Calculated properties

At the PBE0-D3(BJ)//ωB97X-D3(BJ) level, the gas-phase dissociative electron attachment e⁻ + MoO2EtCl → MoO2Cl + C2H5⁻ (remark: not checked against measurements) shows a thermodynamic threshold (T = 0 K) of 3.20 eV.
According to PBE0-D3(BJ)//ωB97X-D3(BJ), the gas-phase dissociative electron attachment e⁻ + SiH(OMe)3 → Si(OMe)3⁻ + H (remark: not checked against measurements) has a thermodynamic threshold (T = 0 K) of 2.61 eV.
According to PBE0-D3(BJ)//ωB97X-D3(BJ), the gas-phase ion-pair formation e⁻ + GaMe2Ph → GaMePh⁺ + CH3⁻ + e⁻ (remark: not checked against measurements) has a thermodynamic threshold (T = 0 K) of 9.05 eV.
According to r²SCAN-D4//ωB97X-D3(BJ), the reaction TiCl3(NC4H8)(g) + e⁻ → TiCl2(NC4H8)⁻(g) + Cl(g) (ligand: pyrrolidino) (remark: not checked against measurements) has a thermodynamic threshold (T = 0 K) of 3.37 eV.
At the PBE0-D3(BJ)//ωB97X-D3(BJ) level, the gas-phase dissociative ionization e⁻ + ZnMe(nBu) → ZnMe + nBu⁺ (rearranged) + 2 e⁻ (remark: not checked against measurements) shows a thermodynamic threshold (T = 0 K) of 9.83 eV.
According to B2GP-PLYP-D3(BJ)//ωB97X-D3(BJ), the gas-phase dissociative ionization e⁻ + Si(O)H2 → Si(O)H⁺ (rearranged) + H + 2 e⁻ (remark: not checked against measurements) has a thermodynamic threshold (T = 0 K) of 9.74 eV.
According to r²SCAN-D4//ωB97X-D3(BJ), the formation of the IrF3⁺/F⁻ ion pair in electron collisions with free IrF4 molecules (remark: not checked against measurements; includes a large, rough spin-orbit shift; a ground state's spin is unsure) has a thermodynamic threshold (T = 0 K) of 11.63 eV.
According to CCSD(T)//ωB97X-D3(BJ), the reaction Ru(CO)(N2)(g) + e⁻ → Ru(N2)(g) + CO⁺(g) + 2e⁻ (remark: not checked against measurements) has a thermodynamic threshold (T = 0 K) of 16.27 eV.